Within PBE, a sheet of PbSnS3 (remark: doubtful) is found to have a conduction band minimum below the vacuum level of 6.35 eV.